Formula	System	Theory	Remark	Quadrupole coupling C_Q of ⁷¹Ga [MHz]	Field-gradient asymmetry η
Ga-Zn-O in the amorphous phase (Ga:Zn at. ratio 5:1)	Ga atom (with a share of the trapped electrons; neighbours O at 1.87, 1.91 and 1.97 Å; nearest metal Ga at 2.43 Å; 1.85 Å from the defect) at an O vacancy holding one H (charge -1; as H on metal; the missing O was bonded to 3 Ga; nearest metals Ga at 1.6 Å, Ga at 1.8 Å, Ga at 2.1 Å, Ga at 3.4 Å and Ga at 3.4 Å)	LAK on r²SCAN geometries	such values missed their lab check; a learned potential made the glass; metals trap two of the electrons, and in HSE06 such forms are almost never as stable as charge +1	-32.0	0.37
low-density a-InGaZnO<sub>4</sub> model with ρ = 5.53 g·cm⁻³	Ga atom (with a share of the trapped electrons; neighbours O at 1.96, 1.97 and 1.97 Å; nearest metal Zn at 2.66 Å; 1.22 Å from the defect) at an O vacancy (charge 0; the missing O was bonded to 2 Ga and 2 Zn; nearest metals Ga at 1.2 Å, Zn at 1.8 Å, Zn at 1.9 Å, Ga at 2.6 Å and Ga at 2.9 Å)	LAK on r²SCAN geometries	such values missed their lab check; a learned potential made the glass	16.9	0.71